Simulation summary

SrMg5As4 in P-3m1 by PBEsol -> K0 54 GPa
HfZrMoAu in P4mm by PBEsol -> K0 159 GPa
TiGaAl in P4/nmm by MACE-MPA-0 (machine-learned potential) -> K0 95 GPa
ZrTiPSe2 in P2/m by rVV10 -> K0 52 GPa